Computed values

LDA run on In2AlAs2Sb (Imm2) finished: frequency of the lowest Γ-point optical mode (negative values denote imaginary frequencies) = 46.17 1/cm
WC run on Al2As3Ga (P3m1) finished: frequency of the lowest Γ-point optical mode (negative values denote imaginary frequencies) = 58.34 1/cm
MACE-MPA-0 (machine-learned potential) run on ordered Ga0.2Al0.8As (Cm) finished: frequency of the lowest Γ-point optical mode (negative values denote imaginary frequencies) = 79.15 1/cm
PET-MAD-S 1.6+D3(BJ) (machine-learned potential) run on ordered Y3Ga0.5Al0.5N4 (C2/m) finished: frequency of the lowest Γ-point optical mode (negative values denote imaginary frequencies) = 11.49 1/cm